DFT results

* hydroxylated (110) face of rutile SnO2 with 4.7 terminal OH and 4.7 bridging OH per nm², reaction OH* + MeSO3H → O3SMe* + H2O (surface group's replacement), 1.29 nm² surface cell: transition-state theory on rev-vdW-DF2//r2SCAN+rVV10 (remark: not checked against measurements; sensitive to the slab's thickness) log₁₀ of the first-order rate constant for crossing the barrier from an intermediate, in s⁻¹, at 300 °C 7.2, log₁₀ of the first-order rate constant for crossing the barrier from an intermediate, in s⁻¹, at 400 °C 8.0
* hydroxylated α-Al2O3(0001), with 15.3 bridging OH per nm², reaction O-H* + (O)2AlMe* → (O)3Al* + CH4 (later ligand exchange; following O-H* + AlMe3 → O-AlMe2* + CH4 and then O-H* + O-AlMe2* → (O)2AlMe* + CH4; the grafted Al is bonded to one Al, two O and one OH of the surface), 1.37 nm² cell: transition-state theory on r2SCAN+rVV10 (remark: this method missed its lab check on barriers) log10 of k in 1/s for the activated step at a temperature of 100 °C -13.6, log10 of k in 1/s for the activated step at a temperature of 200 °C -8.2, log10 of k in 1/s for the activated step at a temperature of 300 °C -4.7, log10 of k in 1/s for the activated step at a temperature of 400 °C -2.2
* amorphous SiO2 surface with an OH density of 4.1 nm⁻², reaction O-H* + SiH4 → O-SiH3* + H2 (first ligand exchange), 1.45 nm² surface cell: transition-state theory on ωB97M-V//r2SCAN+rVV10 (remark: r2SCAN+rVV10 missed its lab check on barriers; one patch of a glass that a learned potential made) log k (base 10, s⁻¹) referenced to the adsorbed state, T = 300 °C -3.7, log k (base 10, s⁻¹) referenced to the adsorbed state, T = 400 °C -1.5
* RuAl(110), terrace coverage 6.0 Cl/nm², etch step *AlCl2 + *Cl → AlCl3(g) (the Al is an adatom, and takes Cl from the terrace), 1.00 nm² surface cell: transition-state theory on rev-vdW-DF2//r2SCAN+rVV10 (remark: not checked against measurements; its electronic state is in doubt; r2SCAN+rVV10's magnetism here may be an artefact; the products lie above the transition state) log10 of the rate constant of the barrier-crossing step at 25 °C, with k in s⁻¹ 10.4, log10 of the rate constant of the barrier-crossing step at 250 °C, with k in s⁻¹ 11.4, log10 of the rate constant of the barrier-crossing step at 600 °C, with k in s⁻¹ 11.9
* otherwise clean Si(001)-2×1, with one Sb atom as the first atom's partner in its dimer, reaction Cl* + H* → HCl(g) (recombinative desorption) at neighbouring atoms of two dimers in one row (Si-Cl and Si-H), 2.36 nm² cell: transition-state theory on HSE06-D3(BJ)//r2SCAN+rVV10 (remark: r2SCAN+rVV10 missed its lab check on barriers; the products lie above the transition state; the saddle may be that of another motion) log10 of k in 1/s for the activated step at a temperature of 400 °C -5.9, log10 of k in 1/s for the activated step at a temperature of 600 °C -1.4, log10 of k in 1/s for the activated step at a temperature of 800 °C 1.5, log10 of k in 1/s for the activated step at a temperature of 1000 °C 3.4
* H-covered Si(001)-2×1 with unrebonded SB steps, reaction Cl(g) + H* → HCl(g) (abstraction by a radical) at a surface Si atom at a step's edge, 4.73 nm² cell: transition-state theory on r2SCAN+rVV10 (remark: this method missed its lab check on barriers; a barrierless path may exist; an electron probably moves on adsorption; other bonds change too; the surface has already gained unpaired spins) log k (base 10, s⁻¹) referenced to the adsorbed state, T = 400 °C 6.9, log k (base 10, s⁻¹) referenced to the adsorbed state, T = 600 °C 8.6, log k (base 10, s⁻¹) referenced to the adsorbed state, T = 800 °C 9.7, log k (base 10, s⁻¹) referenced to the adsorbed state, T = 1000 °C 10.4
* AlN(10-10) with adsorbed NH2 (one per top Al) and H (one per top N), reaction N-H* + TiCl4 → N-TiCl3* + HCl (first ligand exchange), 0.93 nm² surface cell: transition-state theory on HSE06-D3(BJ)//r2SCAN+rVV10 (remark: r2SCAN+rVV10 missed its lab check on barriers; other bonds change too; the products lie above the transition state) log k (base 10, s⁻¹) referenced to the adsorbed state, T = 100 °C 6.1, log k (base 10, s⁻¹) referenced to the adsorbed state, T = 200 °C 7.4, log k (base 10, s⁻¹) referenced to the adsorbed state, T = 300 °C 8.3, log k (base 10, s⁻¹) referenced to the adsorbed state, T = 400 °C 8.9
* hydrogen-covered Si(001)-(2×1) surface, apart from the reaction site, with one carbon atom directly underneath that site, reaction Cl* + H* → HCl(g) (recombinative desorption) at neighbouring atoms of two dimers in one row (Si-Cl and Si-H), 2.36 nm² surface cell: transition-state theory on HSE06-D3(BJ)//r2SCAN+rVV10 (remark: r2SCAN+rVV10 missed its lab check on barriers; the products lie above the transition state; the saddle may be that of another motion) log10 of k in 1/s for the activated step at a temperature of 400 °C -9.1, log10 of k in 1/s for the activated step at a temperature of 600 °C -3.8, log10 of k in 1/s for the activated step at a temperature of 800 °C -0.6, log10 of k in 1/s for the activated step at a temperature of 1000 °C 1.7
* otherwise adsorbate-free Si(001)-2×1 at −1.5% in-plane strain, reaction SiH2* → SiH* + H* (decomposition of an adsorbed fragment; the group's H moves to a surface Si atom that is two bonds from its site) bridging the two atoms of one dimer (Si and Si), 2.29 nm² surface cell: transition-state theory on r2SCAN+rVV10 (remark: this method missed its lab check on barriers; the path was followed in a higher electronic state) log10 of k in 1/s for the activated step at a temperature of 400 °C 5.4, log10 of k in 1/s for the activated step at a temperature of 600 °C 7.1, log10 of k in 1/s for the activated step at a temperature of 800 °C 8.2, log10 of k in 1/s for the activated step at a temperature of 1000 °C 9.0
* hydroxylated In2O3 (bixbyite) (111), 3.4 bridging OH/nm^2, reaction OH* + MeSO3H → O3SMe* + H2O (surface group's replacement), 1.78 nm² surface cell: transition-state theory on RPBE//r2SCAN+rVV10 (remark: not checked against measurements; a barrierless path may exist; a higher saddle may lie on the way; a lower path may exist; the product isn't quite the equation's; the products lie above the transition state; the saddle covers only a later part of the step) log10 of the rate coefficient in s⁻¹ for crossing the barrier from the path's starting point at 100 °C 11.8, log10 of the rate coefficient in s⁻¹ for crossing the barrier from the path's starting point at 200 °C 12.0, log10 of the rate coefficient in s⁻¹ for crossing the barrier from the path's starting point at 300 °C 12.2
* otherwise H-terminated Si(110), reaction Br* + H* → HBr(g) (recombinative desorption) at two bonded surface atoms (Ge-Br and Ge-H), 1.25 nm² surface cell: transition-state theory on HSE06-D3(BJ)//r2SCAN+rVV10 with a CCSD(T) cluster correction (remark: r2SCAN+rVV10 missed its lab check on barriers; the products lie above the transition state) log10 of k in 1/s for the activated step at a temperature of 400 °C -2.8, log10 of k in 1/s for the activated step at a temperature of 600 °C 0.9, log10 of k in 1/s for the activated step at a temperature of 800 °C 3.2, log10 of k in 1/s for the activated step at a temperature of 1000 °C 4.8
* ZrO2(-111) (monoclinic phase, bare surface), etch step *Zr + *OH + HBr(g) → *Zr-Br + H2O(g) (HBr turning OH into H2O; once the site has reacted with 1 HBr), 1.33 nm² surface cell: transition-state theory on r2SCAN+rVV10 (remark: not checked against measurements) common logarithm of the elementary-step rate constant in s⁻¹ at 25 °C, referenced to the adsorbed state 11.2, common logarithm of the elementary-step rate constant in s⁻¹ at 250 °C, referenced to the adsorbed state 11.6, common logarithm of the elementary-step rate constant in s⁻¹ at 600 °C, referenced to the adsorbed state 11.7
* β-phase Si3N4(0001) at coverages of 6.0 NH2 nm⁻² and 6.0 NH nm⁻², reaction N-SiH2Cl* + NH2 → N-SiHCl* + NH3 (hydrogen abstraction by a radical; following N-H* + SiH2Cl2 → N-SiH2Cl* + HCl; the grafted Si is bonded to one NH of the surface), 1.50 nm² supercell: transition-state theory on HSE06-D3(BJ)//r2SCAN+rVV10 (remark: not checked against measurements) decadic logarithm of the unimolecular rate constant (s⁻¹) for reaction of the adsorbed complex at 300 °C 11.2
* adsorbate-free Si(001)-(2×1) with one Sn atom immediately below the reaction site, reaction PH3(g) → PH2* + H* (dissociative adsorption) at the two atoms of one dimer (bare Si and bare Si), 2.36 nm² surface cell: transition-state theory on HSE06-D3(BJ)//r2SCAN+rVV10 (remark: r2SCAN+rVV10 missed its lab check on barriers; the adsorbed state is at another site) log k (base 10, s⁻¹) referenced to the adsorbed state, T = 400 °C 6.4, log k (base 10, s⁻¹) referenced to the adsorbed state, T = 600 °C 7.8, log k (base 10, s⁻¹) referenced to the adsorbed state, T = 800 °C 8.7, log k (base 10, s⁻¹) referenced to the adsorbed state, T = 1000 °C 9.3
* hydroxylated m-HfO2(-111), OH_t = 2.3 nm⁻² and OH_br = 2.3 nm⁻² (t = terminal, br = bridging), reaction O-H* + O-Hf(NEtMe)3* → (O)2Hf(NEtMe)2* + HNEtMe (later ligand exchange; following O-H* + Hf(NEtMe)4 → O-Hf(NEtMe)3* + HNEtMe; the grafted Hf is bonded to two O of the surface), 1.31 nm² surface cell: transition-state theory on RPBE//r2SCAN+rVV10 (remark: r2SCAN+rVV10 missed its lab check on barriers; a higher saddle may lie on the way; the products lie above the transition state) log10 of k in 1/s for the activated step at a temperature of 100 °C 2.6, log10 of k in 1/s for the activated step at a temperature of 200 °C 4.9, log10 of k in 1/s for the activated step at a temperature of 300 °C 6.4, log10 of k in 1/s for the activated step at a temperature of 400 °C 7.4
* bare Ge(001)-2×1 surface, reaction Ga (adatom) + Ge (top layer) → Ga (top layer) + Ge (adatom) (an adatom's exchange into the top layer), 2.56 nm² surface cell: transition-state theory on rev-vdW-DF2//r2SCAN+rVV10 (remark: not checked against measurements) log10 of k in 1/s for the activated step at a temperature of 300 °C 6.7, log10 of k in 1/s for the activated step at a temperature of 400 °C 7.6, log10 of k in 1/s for the activated step at a temperature of 500 °C 8.3